Computed values

Cu6Si2N [Fm-3m] by r2SCAN-L (remark: doubtful) -> density of electronic states g(E) within roughly 0.2 eV on either side of the Fermi level 0.421 states/eV per atom
chalcopyrite copper gallium selenide [I-42d], at 0.5 gigapascals by r2SCAN -> lattice constant a 5.597 Å, length of lattice vector c 11.08 Å, mass density 5.574 g/cm³, average nearest-neighbour interatomic distance 2.409 Å, min. Cu–1NN distance 2.403 Å, maximum first-shell Cu–neighbour separation r_max 2.403 Å; vs lab value: CuGaSe2 (chalcopyrite, I-42d) at ambient pressure: a = 5.6 Å (X-ray diffraction), density = 5.57 g/cm³ (298 K)
NbCu2 [I4/mmm] by RPA@r2SCAN -> heat of formation 0.08 eV/atom
Sn2GePb5 [R3m] by PBEsol -> density of electronic states g(E) within roughly 0.2 eV on either side of the Fermi level 0.254 states/eV per atom, G_VRH 11.89 GPa, VRH-averaged elastic modulus E 32.02 GPa, elastic stiffness coefficient c11 51.31 GPa, elastic stiffness coefficient c12 27.31 GPa, elastic stiffness coefficient c13 24.15 GPa